First-principles data

With PBEsol, we obtain for Sn substituting for In (10-fold site) in Au6AgIn2Sb in Cm (1 in 6) a substitution energy of 0.17 eV. Calculations on the Cd_In defect (site 1 of 2) in rhombohedral ScInO3 in R3, no. 146 (1 in 8) with r2SCAN+rVV10 (remark: doubtful: it includes the strain energy of another functional's geometry) yield a substitution energy of 3.49 eV. With HSE06, we obtain for the N_Ge defect (site 1 of 6) in monoclinic ordered Sn0.2Ge0.6Si0.2 in Cm, no. 8 (1 in 18) (remark: doubtful: it includes the strain energy of another functional's geometry) a substitution energy of 2.16 eV. With PET-OMat-S (machine-learned potential), we obtain for the Ca_Y defect (next to 3 As and 3 Bi) in triclinic Y6As2SbBi3 in P-1, no. 2 (1 in 18) a substitution energy of 0.56 eV. Calculations on the Sb_S defect in trigonal Ba2SH2 in P-3m1, no. 164 (1 in 6) with LDA (remark: doubtful: it includes the strain energy of another functional's geometry) yield a substitution energy of 3.97 eV. Calculations on the Sn_In defect in monoclinic K2TlInO4 in P2/m, no. 10 (1 in 4) with r2SCAN+rVV10 yield a substitution energy of 0.33 eV. Calculations on the Sb_Se defect in monoclinic ordered GeSe0.25Te0.75 in Pm, no. 6 (1 in 4) with SCAN (remark: doubtful: it includes the strain energy of another functional's geometry) yield a substitution energy of 0.93 eV. Calculations on the As_Te defect in orthorhombic Cu2CdSnSe2Te2 in Fmm2, no. 42 (1 in 8) with PET-OMat-S (machine-learned potential) yield a substitution energy of 0.57 eV. With PBEsol, we obtain for the Ga_Hg defect in tetragonal ordered Mg0.25Cd0.25Hg0.5Te in I-42m, no. 121 (1 in 8) a substitution energy of 0.26 eV. Calculations on the B_C defect in tetragonal MgLa2CoC in P4/mmm, no. 123 (1 in 6) with BEEF-vdW (remark: doubtful: it includes the strain energy of another functional's geometry) yield a substitution energy of 0.45 eV. With r2SCAN, we obtain for the Pb_Al defect (site 1 of 3) in orthorhombic Hf2CoAl8 in Cmmm, no. 65 (1 in 24) a substitution energy of 2.01 eV. With GAM, we obtain for the Se_P defect (site 2 of 5) in monoclinic In4Ga2P5As in Cm, no. 8 (1 in 15) (remark: doubtful) a substitution energy of 0.34 eV.